Calculated properties

Formula & Case & Method & Remark & Result \\
\hline
(101)-oriented α-cristobalite SiO2 with a single-silanol surface concentration of 4.9 × 10¹⁴ cm⁻² & surface O atom (bonded to H and Si, and to Hf of the adsorbate; 0.2 Å below the adsorbate-free surface's top heavy atom) beside the adsorbed product of the step B-O-H* + Hf(NMe2)4 → B-O-Hf(NMe2)3* + HNMe2 (earlier: BCl3 binds at O-H and loses Cl as HCl, then H2O replaces the grafted group's Cl with OH, releasing HCl (twice)), coverage 0.61 per nm² & r2SCAN ΔSCF on r2SCAN+rVV10 geometries & its lab check passed, but had no case like this; the product may have lower forms & core-level O 1s binding energy (from the vacuum level of the adsorbate-free surface, calibrated to one measured line) 538.67 eV; core-level O 1s binding-energy shift (relative to the substrate's own line) 0.70 eV; initial-state part of the O 1s shift (relative to the substrate's own line) 0.74 eV; final-state (screening) part of the O 1s shift (relative to the substrate's own line) -0.04 eV \\
hydroxylated (-111) surface of monoclinic HfO2 with 2.3 terminal and 2.3 bridging OH groups per nm² & O atom (bonded to H and C; donating an H bond to O) of intact adsorbed tBuCOOH, coverage 0.76 per nm² & HSE06 ΔSCF on r2SCAN+rVV10 geometries & its lab check passed, but had no case like this; at best metastable, as a reacted form is lower & core-level O 1s binding energy (from the vacuum level of the adsorbate-free surface, calibrated to one measured line) 538.04 eV; core-level O 1s binding-energy shift (relative to the substrate's own line) 2.84 eV \\
Si(100)-(2×1) with one OH and one H coadsorbed on each dimer in a non-alternating arrangement along the row & surface O atom (bonded to H, and to B of the adsorbate; donating an H bond to O; 0.7 Å above the adsorbate-free surface's top heavy atom) beside reacted BCl3 (split into BCl2HO (with OH from the slab, with no bond to the surface) and Cl (on Si)), coverage 0.85 per nm² & HSE06 ΔSCF on r2SCAN+rVV10 geometries & its lab check passed, but had no case like this; other products may be lower & core-level O 1s binding energy (from the vacuum level of the adsorbate-free surface, calibrated to one measured line) 537.06 eV \\
hydroxyl-covered monoclinic ZrO2(-111) with a bridging OH density of 4.5 × 10¹⁴ cm⁻² & surface O atom (bonded to 2 H and Zr; donating an H bond to S; 1.0 Å above the adsorbate-free surface's top heavy atom) beside reacted EtSH (split into C2H5S (on Zr) and H (on O)), coverage 0.75 per nm² & r2SCAN ΔSCF on r2SCAN+rVV10 geometries & its lab check passed, but had no case like this; other products may be lower & core-level O 1s binding energy (from the vacuum level of the adsorbate-free surface, calibrated to one measured line) 538.00 eV; core-level O 1s binding-energy shift (relative to the substrate's own line) 3.34 eV; initial-state part of the O 1s shift (relative to the substrate's own line) 1.59 eV; final-state (screening) part of the O 1s shift (relative to the substrate's own line) 1.75 eV \\
hydroxylated α-Al2O3 (0001) facet with bridge-bonded OH at a surface concentration of 15.3/nm² & surface O atom (bonded to 2 Al, and to Al of the adsorbate; level with the adsorbate-free surface's top heavy atom) beside the adsorbed product of the step O-H* + AlCl3 → O-AlCl2* + HCl, coverage 0.73 per nm² & PBEsol ΔSCF on r2SCAN+rVV10 geometries & its lab check passed, but had no case like this; the product may have lower forms & core-level O 1s binding energy (from the vacuum level of the adsorbate-free surface, calibrated to one measured line) 534.21 eV; core-level O 1s binding-energy shift (relative to the substrate's own line) -0.13 eV \\
OH-terminated amorphous InGaZnO4 (6.9 OH nm⁻²) & surface O atom (bonded to Ga, and to Hf of the adsorbate; 0.3 Å below the adsorbate-free surface's top heavy atom) beside the adsorbed product of the step O-H* + Hf(NMe2)4 → O-Hf(NMe2)3* + HNMe2, coverage 0.86 per nm² & r2SCAN ΔSCF on r2SCAN+rVV10 geometries & its lab check passed, but had no case like this; one small patch, and a learned potential made the glass; the surface is metastable, as it has a lower form; the product may have lower forms & core-level O 1s binding energy (from the vacuum level of the adsorbate-free surface, calibrated to one measured line) 534.88 eV; core-level O 1s binding-energy shift (relative to the substrate's own line) 0.33 eV; initial-state part of the O 1s shift (relative to the substrate's own line) -0.09 eV; final-state (screening) part of the O 1s shift (relative to the substrate's own line) 0.42 eV \\
uncovered (110) face of molybdenum & O atom (in ClMoO; bonded to Mo, and to 3 Mo of the surface) of reacted MoOCl4 (split into ClMoO (on Mo) and 3 × Cl (on Mo)), coverage 0.89 per nm² & RPBE ΔSCF on r2SCAN+rVV10 geometries & its lab check passed, but had no case like this; other products may be lower & core-level O 1s binding energy (from the Fermi level, calibrated to one measured line) 530.86 eV \\
bare MgO(100) & O atom (bonded to C, and to Mg of the surface; O-C 1.24 Å, O-surface Mg 2.10 Å) of intact adsorbed W(CO)6, coverage 0.71 per nm² & HSE06 ΔSCF on r2SCAN+rVV10 geometries & its lab check passed, but had no case like this & core-level O 1s binding energy (from the vacuum level of the adsorbate-free surface, calibrated to one measured line) 535.74 eV; core-level O 1s binding-energy shift (relative to the substrate's own line) 2.04 eV \\